Calculated properties

When a Li_{Cu} center in Na-Cu compound NaCu2 in Fd-3m, no. 227 (1 of 16 replaced) is calculated with PBEsol, the substitution energy E_sub is 0.0 eV. We ran optB88-vdW on an Al_{Si} center (site 2 of 4) in ordered Ge0.2Si0.8C in P3m1, no. 156 (1 of 16 replaced) (remark: doubtful: it includes the strain energy of another functional's geometry) and found that its substitution energy E_sub is 1.1 eV. When a Te_{Sb} center (next to 1 Ga and 3 In) in As1 Ga1 In2 Sb2 in P3m1, no. 156 (1 of 8 replaced) is calculated with r²SCAN (remark: doubtful), the substitution energy E_sub is -0.1 eV. When vanadium substituting for Si (next to 3 N and 1 O) in Ba1 N8 O1 Si6 in Cm, no. 8 (1 of 12 replaced) is calculated with LDA (remark: doubtful: it includes the strain energy of another functional's geometry), the substitution energy E_sub is 2.4 eV. When a Sn_{Ga} center (site 2 of 2) in Ba-Ga compound BaGa2 in P4/nmm, no. 129 (1 of 16 replaced) is calculated with PET-OMAD-S (machine-learned potential), the substitution energy E_sub is -0.3 eV. We ran PET-OMat-S+D3(BJ) (machine-learned potential) on Se substituting for P in Ga3PAs2 in P3m1 (1 in 4) and found that its substitution energy E_sub is 0.1 eV. We ran revPBE on a Si_{N} center (site 2 of 4) in yttrium scandium gallium nitride (YSc4GaN6) in P2/m, no. 10 (1 of 12 replaced) (remark: doubtful: it includes the strain energy of another functional's geometry) and found that its substitution energy E_sub is 4.2 eV. We ran PBEsol on an O_{F} center in KAuF4 (potassium tetrafluoroaurate(III)) in I4/mcm, no. 140 (1 of 16 replaced) (remark: doubtful: it includes the strain energy of another functional's geometry) and found that its substitution energy E_sub is 2.8 eV. When P substituting for N (site 6 of 6) in Hf2ZrTa3N6 in P3m1 (1 in 24) is calculated with r²SCAN+rVV10, the substitution energy E_sub is 3.9 eV. We ran LAK on a Ca_{La} center in LaB6 (lanthanum hexaboride) in Pm-3m, no. 221 (1 of 4 replaced) (remark: doubtful: it includes the strain energy of another functional's geometry) and found that its substitution energy E_sub is 1.0 eV. When a Mo_{W} center in Ti-W-Al compound TiWAl6 in P4/mmm, no. 123 (1 of 4 replaced) is calculated with PBEsol, the substitution energy E_sub is -0.6 eV. We ran r²SCAN on a Si_{P} center in Al2 N1 P1 in P3m1, no. 156 (1 of 9 replaced) and found that its substitution energy E_sub is 2.7 eV. When a Cl_{O} center (site 1 of 2) in cesium tantalum oxide (Cs3TaO8) in I-42m, no. 121 (1 of 16 replaced) is calculated with SevenNet-0 (machine-learned potential), the substitution energy E_sub is -0.7 eV. When a P_{N} center in rocksalt titanium mononitride in Fm-3m, no. 225 (1 of 16 replaced) is calculated with optB88-vdW (remark: doubtful: it includes the strain energy of another functional's geometry), the substitution energy E_sub is 4.3 eV. When a W_{Ta} center in lithium tantalum niobium sulfide (Li2TaNbS6) in Pmc21, no. 26 (1 of 4 replaced) is calculated with LDA (remark: doubtful: it includes the strain energy of another functional's geometry), the substitution energy E_sub is 1.7 eV. When a Pt_{Ni} center in niobium nickel silicide (Nb4NiSi) in P4/mcc, no. 124 (1 of 4 replaced) is calculated with PBEsol, the substitution energy E_sub is -0.7 eV. We ran WC on a Ga_{Si} center in SiC (carborundum) in R-3m, no. 166 (1 of 14 replaced) (remark: doubtful: it includes the strain energy of another functional's geometry) and found that its substitution energy E_sub is 1.4 eV. When a Zr_{Y} center in yttrium scandium indium nitride (YSc2In2N5) in R3m, no. 160 (1 of 4 replaced) is calculated with r²SCAN+D3(BJ), the substitution energy E_sub is 0.2 eV. When a Nb_{Mo} center in Mo1 S1 Te3 W1 in P3m1, no. 156 (1 of 4 replaced) is calculated with rev-vdW-DF2 (remark: doubtful), the substitution energy E_sub is -1.0 eV. When a Sn_{Al} center in Ru-Cu-Al compound RuCuAl in F-43m, no. 216 (1 of 8 replaced) is calculated with PBE, the substitution energy E_sub is 0.6 eV. We ran r²SCAN on a La_{Y} center in A-type yttrium(III) oxide (1 of 18 replaced) and found that its substitution energy E_sub is 0.6 eV. We ran MS2 on a Se_{S} center in CdAl2S4 (cadmium aluminum sulfide) in I41/amd, no. 141 (1 of 16 replaced) (remark: doubtful: it includes the strain energy of another functional's geometry) and found that its substitution energy E_sub is 0.5 eV. We ran PBEsol on a P_{C} center (next to 2 Hf and 4 Ta) in hafnium tantalum carbide (HfTa3C4) in Pm-3m, no. 221 (1 of 16 replaced) (remark: doubtful: it includes the strain energy of another functional's geometry) and found that its substitution energy E_sub is 1.7 eV. We ran MACE-MPA-0 (machine-learned potential) on Ga substituting for Al (5-fold site) in Al2O3 in R3m (1 in 14) and found that its substitution energy E_sub is 3.3 eV.